Si7C (I-42m, tetragonal), (100) surface plane, 10.3 Å thick film by LDA => electron affinity (EA) 4.82 eV
magnesium lanthanum tin oxide MgLa2SnO6 (R-3, rhombohedral), (11-20) surface plane, 5.7 Å thick film by HSE06 => electron affinity (EA) 2.35 eV